| compound | system | functional | remark | O 1s XPS binding energy shift (initial-state approximation) referenced to the mean of all O sites in the defect-free film [eV] | initial-state O 1s core-level shift (CLS) from the same atom's binding energy in the pristine structure [eV] |
|---|---|---|---|---|---|
| amorphous InGaZnO4 of low density (5.24 g/cm³) | O atom (bonded to 1 In, 1 Ga and 1 Zn; 2.57 Å from the defect) at interstitial H (charge -1; as a hydroxyl; nearest metals Zn at 2.5 Å, Ga at 2.5 Å, In at 2.6 Å, In at 2.7 Å and Zn at 3.0 Å) | r2SCAN | not checked against measurements; a learned potential made the glass; metals trap two of the electrons, and in HSE06 such forms are almost never as stable as charge +1; includes a lasting rearrangement of the glass; without the cell's charged background, about 0.2 eV higher per unit of positive charge; with the core hole its sign may differ | 0.10 | 0.61 |
| amorphous In-Ga-Zn oxide (In:Ga:Zn = 1:1:2) | O atom (bonded to 1 In and 3 Zn; 3.52 Å from the defect) at interstitial H (charge +1; as a hydroxyl; nearest metals Zn at 2.3 Å, In at 2.5 Å, Zn at 2.6 Å, In at 2.7 Å and Zn at 3.2 Å) | r2SCAN | not checked against measurements; a learned potential made the glass; without the cell's charged background, about 0.2 eV higher per unit of positive charge; with the core hole its sign may differ | 0.13 | 0.14 |